Simulation summary

one-shot HSE06 on r²SCAN+rVV10 orbitals and geometries gives a substrate-free ZrO2 film 6 cation layers thick, cut parallel to the (100) plane of the monoclinic P21/c crystal (HF uptake: 2 per 28 Å² per face) (remark: this method missed its lab check; sensitive to the arrangement of H; the k-mesh can miss a band edge) an ionisation energy (from the bulk band edge, mean of both faces) of 8.66 eV.
r²SCAN+rVV10 predicts that an unsupported 12-cation-layer Hf0.5Zr0.5O2 (210) slab cleaved from the antipolar Pbca phase (indexed with a = 10.0 Å, b = 5.2 Å, c = 5.1 Å, alternating Hf/Zr layers, no adsorbates) (remark: the same calculation in HSE06 missed its lab check; the k-mesh can miss a band edge) has an ionisation energy (from the bulk band edge, face with the higher vacuum level) of 6.42 eV and an ionisation energy (from the bulk band edge, face with the lower vacuum level) of 6.23 eV.
r²SCAN+rVV10 predicts that a free-standing (110) slab of tetragonal (P42/nmc) HfO2 with 6 cation layers (ε∥ = +1.5% (biaxial), both faces clean, symmetry constraints on, (hkl) in the 3.6 × 3.6 × 5.2 Å setting) (remark: not checked against measurements; keeps its phase only while its symmetry is held; the k-mesh can miss a band edge) has an ionisation energy (mean of both faces) of 7.29 eV, an electron affinity (mean of both faces) of 3.52 eV and a calculated band gap (counting any surface states) of 3.76 eV.